Compound & Symmetry & System & Theory & Remark & Result \\
\hline
dissociation of adsorbed CH$_3$CHI into adsorbed CH$_2$CHI and H on Pt(111) & - & - & RPBE//rev-vdW-DF2 & not checked against measurements & surface reaction energy ΔE, each adsorbate in its own cell 0.21 eV \\
bilayer of PtSSe (Se-Pt-S from the bottom) on GaS sliding from AbbA BaC to AbbA CbA stacking & - & registry given bottom first, anions in caps, strained to a shared lattice constant a & DFT (LDA) & not checked against measurements; the LDA lacks long-range dispersion & interlayer binding energy (in AbbA BaC stacking) 9.38 meV/Å² \\
Si(100)-(2×1), with one H on each dimer atom, after adding 5.1 HCl per nm² & - & one impact of a neutral 25 eV Ar atom, impinging along the normal, aimed 0.1 Å from the highest Si, with the line 1.65 Å from an Cl atom 1.1 Å over the top and 0.10 Å from an Si atom in the top level, surface at 0 K & r²SCAN+rVV10 on r²SCAN geometries & not checked against measurements; one trajectory, not a mean & total-energy difference, final state (relaxed slab, departed species at rest) minus initial state (undisturbed slab, free projectile) 5.82 eV \\
fluorinated α-Al$_2$O$_3$(0001), θ(F) = 15.3 nm⁻² & - & ligand transfer F* + Ga(NMe2)3 → NMe2* + GaF(NMe2)2, which hands NMe2 to a top Al atom (originally bonded to 3 O and 3 F), simulation cell with a 1.37 nm² cross-section parallel to the surface & r²SCAN+rVV10 & - & zero-point energy change upon adsorption prior to reaction 0 eV \\
amorphous HfF$_4$ (a-HfF$_4$) & - & reaction Hf(Me2amd)2* + 2 F* → Hf vacancy + HfF2(Me2amd)2(g) (Me2amd = N,N'-dimethylacetamidinate) at a top Hf atom (originally bonded to 6 F), simulation cell with a 1.39 nm² cross-section parallel to the surface & RPBE//r²SCAN+rVV10 & not checked against measurements; a state may be metastable; one site of one small amorphous model & E$_{des}$ of the etch product -0.68 eV \\
MgZnSe2 & P-4m2 & Zr on Zn's site, an ordered alloy & hybrid DFT (HSE06) & - & emission FWHM at 300 K for hole capture in charge state +1 0.35 eV \\
H interstitial near the interface of pseudomorphic Al$_{0.5}$Ga$_{0.5}$N with GaN(0001) & - & within GaN at 2.7 Å from interface 1, formed by its Ga face (0001) and Al$_{0.5}$Ga$_{0.5}$N, bonding changes from 1 N at charge +1 to 3 Ga at charge -1 & DFT (r2SCAN) & one site in one model; its depth differs with its charge; the same calculation in HSE06 missed its lab check & U_eff (q = 0) -1.55 eV \\
MgZnO2 (Pmc21) with Mo on 12.5% of the Mg sites (2.6×10²¹ cm⁻³) & - & ordered alloy, periodic array of neutral dopants, at the undoped r2SCAN lattice, site symmetry 1, no spin-orbit coupling & LAK on r²SCAN geometries & not checked against measurements; the host is distorted throughout the cell; another form is close in energy, and other methods may prefer it; one dopant per cell can't show mixed charge states & no. of free carriers per dopant (host conduction or valence band) 0.00 \\
Ta & #229 & interstitial palladium diffusion & DFT (r2SCAN) & not checked against measurements & highest saddle-point energy along the Pd diffusion path relative to bulk Pd 3.41 eV \\
α-cristobalite SiO2(101) with 4.9 single silanols per nm² & - & reaction O-H* + Ti(OMe)4 → O-Ti(OMe)3* + MeOH (first ligand exchange), 1.63 nm² cell & r²SCAN+rVV10 & not checked against measurements & adsorption energy E$_{ads}$ of the reactant (negative = exothermic) -1.17 eV; reaction energy after byproduct desorption, relative to the separated reactants -0.75 eV; reaction energy from separated reactants to separated products at the most favorable site found -0.91 eV; pre-desorption reaction energy E$_{rxn}$ (vs. separated reactants) -1.64 eV; desorption energy E$_{des}$ of the gaseous product 0.89 eV \\
baddeleyite (ZrO$_2$) & - & fluorine–nitrogen complex ($\mathrm{F_{O}}$–$\mathrm{N_{O}}$), charge -1, spin 1/2, on the O site with 4 Zr at a mean 2.21 Å and the O site with 3 Zr at a mean 2.09 Å, about C1 symmetry, nucleus: Zr with 6 O at 2.10 to 2.30 Å and 1 F at 2.18 Å, with the most spin & PBEsol on HSE06 geometries & hardly checked against measurements for such a metal; the orbital term is left out, and may be large; the isotropic part lacks core polarization & Zr-91 spin-dipolar hyperfine constant A$_{dip}$ (A∥ = A$_{iso}$ + 2A_dip) -8.58 MHz \\
gas-phase dissociative electron attachment e⁻ + MnCp(C2Me2)(CO) → Mn(C2Me2)(CO) + Cp⁻ & - & C2Me2: 2-butyne & B2GP-PLYP-D3(BJ)//ωB97X-D3(BJ) & not checked against measurements; a ground state's spin is unsure; spin-contaminated & thermodynamic energy threshold E$_{thr}$ at 0 K 1.98 eV \\
β-Si$_3$N$_4$(0001) slab capped with 6.0 NH$_2$/nm² and 6.0 NH/nm² & - & etch step (*N)Si(OH)3 + H2O(g) → *NH + Si(OH)4(g) (H2O breaking the last Si-N back bond, with a neighbouring group of the surface as the proton's relay; once the site has reacted with 2 H2O), computational cell spanning 1.50 nm² in the surface plane & r²SCAN+rVV10 & not checked against measurements & adsorption energy E$_{ads}$ before reaction (negative = exothermic) -0.66 eV; reaction energy ΔE$_r$ (free reactants → free products) -0.07 eV; energy change on forming the adsorbed products from the separated reactants -1.21 eV; desorption energy of the gas-phase product 1.14 eV \\
the reaction CH3CH2I* → CH3CHI* + H* on Mo(110) precovered with 10.7 CO per nm² & - & 1.12 nm² cell & harmonic transition-state theory on optB88-vdW//rev-vdW-DF2 & the same calculation in rev-vdW-DF2 missed its lab check on clean surfaces' barriers & base-10 logarithm of the forward reaction rate constant in s⁻¹ at 200 °C -3.7; base-10 logarithm of the forward reaction rate constant in s⁻¹ at 300 °C -0.9; base-10 logarithm of the forward reaction rate constant in s⁻¹ at 400 °C 1.0; log10(s$_r$) at 300 °C, with s$_r$ the reactive sticking coefficient without blocking by the layer -15.4 \\
amorphous In-Zn oxide (In:Zn = 2:1) & - & O atom (bonded to 2 In and 2 Zn at 1.89 to 2.21 Å), defect-free, quenched sample 6 & r²SCAN with semicore states & such values missed their lab check; a learned potential made the glass & ¹⁷O quadrupole coupling C_Q (eQV_zz/h) 2.56 MHz \\
SnS-type monolayer of PbGeS$_2$ (Ge and S above, Pb and S below) & - & structure relaxed starting from a polar configuration & DFT (r2SCAN) & not checked against measurements & metal-ion effective charge averaged over its polar off-centering 4.1 e \\
a-InGaZnO$_4$ (cooling rate 3 K/ps) & - & nearest metal to an H on metal at an O vacancy holding one H (charge -1; with two electrons trapped on metals) & LAK ΔSCF on r²SCAN geometries & not checked against measurements; a learned potential made the glass; without the cell's charged background, about 0.2 eV higher per unit of positive charge; some sites may ionize in a larger cell; most sites are probably less stable than at charge +1 & avg. ΔBE(In 3d) (6 In sites, vs. mean In BE of the defect-free film) -0.10 eV; ΔE$_B$(In 3d) relative to the In average in the defect-free film (minimum of 6 In sites) -0.57 eV; In 3d binding energy minus its mean over In atoms in the defect-free film, highest of 6 sites where the atom in question is In 0.24 eV \\
niobium silicide (NbSi$_2$) & #180 & oxygen in an interstitial position ($\mathrm{O_{i}}$), 1 bar O$_2$ atmosphere, in the absence of compound formation & RPBE on rescaled r²SCAN geometries & not checked against measurements & log10 of the oxygen solubility (atoms per host atom) at 100 °C -7.1; log10 of the oxygen solubility (atoms per host atom) at 400 °C -6.1; log10 of the oxygen solubility (atoms per host atom) at 800 °C -5.5 \\
single O vacancy near where noncrystalline Al$_2$O$_3$ meets the (11$\bar{2}$0) face of ZnO & - & 3.9 Å from the interface 2 plane, in ZnO, coordinated to 4 Zn & hybrid DFT (HSE06) & one site in one model; this method missed its lab check & Fermi-contact term A$_{iso}$ for Zn-67, atom of highest spin density, q = +1 106.0 MHz \\
single-layer α-In$_2$Se$_3$-structured In$_2$SeTe$_2$ with atomic planes Te/In/Se/In/Te from the bottom up & - & polar starting point (bottom metal in tetrahedra, top metal in octahedra), relaxed & DFT (r2SCAN) & not checked against measurements & valence band edge E$_v$ relative to the vacuum above the top surface -5.925 eV; CBM energy referenced to the top-surface vacuum level -4.659 eV \\
amorphous indium zinc oxide with an atomic In:Zn ratio of 1:2 & - & O atom (bonded to 1 In and 3 Zn; 2.89 Å from the defect) at an O vacancy (charge +2; the missing O was bonded to 1 In and 3 Zn; nearest metals Zn at 2.3 Å, In at 2.4 Å, Zn at 2.8 Å, Zn at 2.9 Å and Zn at 3.0 Å) & DFT (r2SCAN) & such values missed their lab check; a learned potential made the glass & ¹⁷O quadrupole coupling C_Q (eQV_zz/h) 0.84 MHz; electric-field-gradient (EFG) asymmetry η 0.63 \\
amorphous In-Ga oxide (In:Ga = 2:1) & - & O atom (neighbours Ga at 1.91 Å (which has 5 O), In at 2.00 Å (5 O), In at 2.11 Å (6 O); 2.51 Å from the defect) at interstitial H (charge -1; as H on metal; nearest metals In at 1.8 Å, In at 1.9 Å, In at 2.9 Å, In at 3.0 Å and Ga at 3.7 Å) & r²SCAN ΔSCF & not checked against measurements; a learned potential made the glass; usually not the lowest form at this charge; without the cell's charged background, about 0.2 eV higher per unit of positive charge & oxygen 1s core-level binding energy minus its mean value in the film without defects -0.75 eV \\
hydrogen transfer from adsorbed SiH$_3$N(C(CH$_3$)(NCH$_3$))(CH$_3$) to the Co/Si-terminated CoSi$_2$(110) surface leaving adsorbed SiH$_2$N(C(CH$_3$)(NCH$_3$))(CH$_3$) & - & - & r²SCAN+rVV10//rev-vdW-DF2 & not checked against measurements & surface reaction energy ΔE, each adsorbate in its own cell -1.72 eV \\
amorphous Ga-Zn oxide (Ga:Zn = 1:1) & - & Zn atom (bonded to 4 O; 3.04 Å from the defect) at an O vacancy holding one H (charge -1; as H on metal; the missing O was bonded to 2 Ga and 1 Zn; nearest metals Ga at 1.7 Å, Ga at 2.0 Å, Zn at 2.2 Å, Ga at 3.6 Å and Ga at 3.6 Å) & LAK on r²SCAN geometries & such values missed their lab check; a learned potential made the glass; metals trap two of the electrons & C_Q (e²qQ/h) of ⁶⁷Zn 30.2 MHz \\
hexagonal InN (P63mc) in which C substitutes for 2.78% of the In (dopant concentration 8.9×10²⁰ cm⁻³) & - & periodic charge-neutral dopants, lattice of the undoped crystal from r2SCAN, site point group m, no spin-orbit coupling & HSE06 on r²SCAN geometries & this method missed its lab check & computed host band gap change from the same number of free electrons alone (jellium countercharge, no dopant atoms) -0.088 eV; increase in the optical gap ΔE$_g$,opt (undoped host, equal electron density in jellium) 1.678 eV; optical mass m$_{opt}$ with the donors replaced by host atoms and jellium at the same free-electron count 0.381 mₑ; unscreened ω$_p$ of the jellium-compensated pristine host at equal electron concentration 1.80 eV \\
H-terminated Si(110) except at the reaction site & - & reaction Br* + H* → HBr(g) (recombinative desorption) at two top atoms that face each other across a trough (Ge-Br and Ge-H), cell cross-section 1.25 nm² parallel to the surface & rev-vdW-DF2//r²SCAN+rVV10 & not checked against measurements & reaction energy including product desorption 2.45 eV \\
bixbyite In$_2$O$_3$ & - & molybdenum–fluorine complex ($\mathrm{Mo_{In}}$–$\mathrm{F_{i}}$), charge +1, spin 1/2, on the In site with 6 O at a mean 2.19 Å, about C1 symmetry, nucleus: O with 1 Mo at 1.94 Å and 3 In at 2.27 to 2.31 Å, 1.94 Å from the atom with the most spin & PBEsol on HSE06 geometries & - & isotropic hyperfine parameter a for ¹⁷O 0.71 MHz; uniaxial hyperfine constant b of the oxygen-17 nucleus (A∥ = a + 2b) -7.20 MHz; quadrupolar coupling constant χ of oxygen-17 2.46 MHz; Voronoi spin population of the atom 0.050 electrons \\
ferroelectric LiTaO$_3$ & - & sodium on the tantalum site ($\mathrm{Na_{Ta}}$) & hybrid DFT (HSE06) & this charge state isn't settled & nearest-neighbour Na–O distance, charge state +2 2.12 Å; displacement of Na from the lattice site in charge state +2 0.62 Å \\
the reaction Al(CH3)2Cl* → Al(CH3)Cl* + CH3* on Al-terminated θ-CuAl2(001) precovered with 6.8 I per nm² & - & 1.46 nm² cell & optB88-vdW//rev-vdW-DF2 & the same calculation in rev-vdW-DF2 missed its lab check on clean surfaces' barriers; the saddle has no imaginary mode on a rigid slab; the surface itself rearranges; the layer rearranges into a higher form than its reference, and a lower one may exist & activation energy (E$_a$) relative to the adsorbed reactant state 1.36 eV; energy of the activated complex relative to the reactant in the gas phase 0.66 eV \\
a free-standing (0001) film of 7 cation layers cut from wurtzite (P63mc) AlN & - & 2×2 cell, with 3 × (OH⁻ added on the positive face and H⁺ added on the negative face), doped with 1 Y for Al per 33 Å² cell, dopants in the middle layers & r²SCAN+rVV10 & not checked against measurements & solution energy (taking up rock-salt YN and giving off wurtzite AlN) 2.687 eV per Y \\
antiferrodistortive SrTiO$_3$ & - & technetium on the titanium site ($\mathrm{Tc_{Ti}}$), N↑ − N↓ equivalent to 2 μB at q = +1 and 3 μB at q = 0 & HSE06 + one-dimensional multiphonon theory & the carrier changes its orbital on the way; depends on the cell's size; may include a distortion of the host itself; from an extrapolated curve; such values missed their lab check badly, and real capture can be far faster & direct NMP hole capture cross section, 300 K, charge state 0 4.8e-17 cm²; direct NMP hole capture cross section, 150 K, charge state 0 4.8e-17 cm²; direct NMP hole capture cross section, 450 K, charge state 0 5.9e-17 cm²; hole capture coefficient C$_p$ at 300 K by direct multiphonon capture, initial charge state 0 3.1e-10 cm³/s; apparent activation energy E$_σ$ for hole capture at charge 0, from the cross-section near 300 K 0.01 eV \\
F transport along the Σ9 (114)[1$\bar{1}$0] symmetric tilt GB in bcc W & - & - & RPBE & the same calculation in r2SCAN missed its lab check & energy change on segregation from the lowest-energy site in bulk W (negative if energetically favourable) -3.12 eV \\